{"compound": "TaPI", "space_group": "P3m1", "method": "r²SCAN+D3(BJ)", "remark": "doubtful", "density of states within about 0.4 eV of the Fermi level [states/eV per atom]": 0.487}
{"compound": "WMoN₂", "space_group": "C2/m", "system": "+2.4% [010] uniaxial strain", "method": "vdW-DF-cx", "density of states within about 0.4 eV of the Fermi level [states/eV per atom]": 0.449}
{"compound": "Ti3Mo3Co7", "space_group": "R3m", "system": "+1.5% biaxial strain in the (11-20) plane", "method": "PBEsol", "density of states within about 0.4 eV of the Fermi level [states/eV per atom]": 1.247, "mean in-plane stress, positive in tension [GPa]": 6.570}
{"compound": "W₃MoGeSi₇", "space_group": "Pmm2", "method": "r2SCAN", "density of states within about 0.4 eV of the Fermi level [states/eV per atom]": 0.108}
{"compound": "ZrWMo2Se2Te6", "space_group": "Pm", "system": "at 4 GPa", "method": "LDA", "density of states within about 0.4 eV of the Fermi level [states/eV per atom]": 0.428}
{"compound": "CoCu", "space_group": "Fd-3m", "method": "LDA", "density of states within about 0.4 eV of the Fermi level [states/eV per atom]": 0.906, "spin polarisation near the Fermi level [%]": -64.98, "largest spin moment on one atom [μB]": 1.612}
{"compound": "NbTiO4", "space_group": "Pc", "method": "PBEsol", "remark": "doubtful", "density of states within about 0.4 eV of the Fermi level [states/eV per atom]": 0.488, "spin polarisation near the Fermi level [%]": 46.33}
{"compound": "Ru2PtAg", "space_group": "P3m1", "system": "+3% biaxial strain in the (0001) plane", "method": "WC", "density of states within about 0.4 eV of the Fermi level [states/eV per atom]": 0.763}
{"compound": "Ag₆TeSe₅", "space_group": "P3m1", "system": "+0.75% [0001] uniaxial strain", "method": "LDA", "density of states within about 0.4 eV of the Fermi level [states/eV per atom]": 0.338}
{"compound": "Ti2Fe3Ga", "space_group": "P63/mmc", "system": "on the lattice of Zr2Fe3Ga", "method": "PBE", "remark": "doubtful", "density of states within about 0.4 eV of the Fermi level [states/eV per atom]": 0.819, "spin polarisation near the Fermi level [%]": -5.58, "largest spin moment on one atom [μB]": 1.912}
{"compound": "rutile VO₂", "space_group": "P4₂/mnm", "system": "AFM, alternating (101) planes", "method": "WC", "density of states within about 0.4 eV of the Fermi level [states/eV per atom]": 0.752, "largest spin moment on one atom [μB]": 0.392, "energy relative to the ferromagnetic start [meV per V atom]": 75.80}
{"compound": "Nb₄InC₃", "space_group": "P6₃/mmc", "system": "+1.6% uniaxial deformation along [0001], cell otherwise fixed", "method": "PBEsol", "density of states within about 0.4 eV of the Fermi level [states/eV per atom]": 0.273, "energy relative to the unstrained cell [meV/atom]": 3.724, "uniaxial stress, positive in tension [GPa]": 5.605}
{"compound": "FeCl₂", "space_group": "C2/m", "system": "+1.5% [010] uniaxial strain", "method": "WC", "remark": "not the ground state; doubtful", "density of states within about 0.4 eV of the Fermi level [states/eV per atom]": 0.921}
{"compound": "TaNbO₄", "space_group": "Pmmm", "system": "under an applied pressure of 3 GPa", "method": "r2SCAN", "density of states within about 0.4 eV of the Fermi level [states/eV per atom]": 0.380}
{"compound": "LiAuSb", "space_group": "F4̄3m", "method": "PBEsol", "density of states within about 0.4 eV of the Fermi level [states/eV per atom]": 0.416}
{"compound": "TiS", "space_group": "P63/mmc", "method": "PBEsol", "density of states within about 0.4 eV of the Fermi level [states/eV per atom]": 0.557}
{"compound": "Ca₅Ge₃H", "space_group": "I4/mcm", "system": "[100], [001] shear strain component = +2.25%", "method": "PBE", "remark": "doubtful", "density of states within about 0.4 eV of the Fermi level [states/eV per atom]": 0.428}
{"compound": "pyrite-type FeTe₂", "method": "rev-vdW-DF2", "density of states within about 0.4 eV of the Fermi level [states/eV per atom]": 0.346, "energy relative to the Pnnm structure [meV/atom]": 36.45}
{"compound": "FeCo6Pt7", "space_group": "P4/mmm", "system": "-1.5% biaxial strain in the (001) plane, other dimensions held", "method": "PBE", "density of states within about 0.4 eV of the Fermi level [states/eV per atom]": 1.091, "spin polarisation near the Fermi level [%]": -55.90, "largest spin moment on one atom [μB]": 2.924, "energy relative to the unstrained cell [meV/atom]": 10.18, "mean in-plane stress, positive in tension [GPa]": -8.284}
{"compound": "BaCaSi4", "space_group": "C2221", "system": "+0.75% biaxial strain in the (010) plane", "method": "vdW-DF2", "density of states within about 0.4 eV of the Fermi level [states/eV per atom]": 0.202}
{"compound": "Nb₂TiVO₈", "space_group": "C2/m", "system": "[010], [001] shear strain component = +3%", "method": "PBE", "density of states within about 0.4 eV of the Fermi level [states/eV per atom]": 0.478, "spin polarisation near the Fermi level [%]": 56.53, "largest spin moment on one atom [μB]": 1.793, "energy relative to the unstrained cell [meV/atom]": 3.003, "shear stress [GPa]": 2.843}
{"compound": "Si3C2Ge", "space_group": "Cm", "method": "r²SCAN+rVV10", "density of states within about 0.4 eV of the Fermi level [states/eV per atom]": 0.118}
{"compound": "Hf₅NbN₆", "space_group": "P3̄m1", "method": "SCAN", "density of states within about 0.4 eV of the Fermi level [states/eV per atom]": 0.302}
{"compound": "NbWHf₂O₈", "space_group": "Pm", "method": "r2SCAN", "density of states within about 0.4 eV of the Fermi level [states/eV per atom]": 0.360}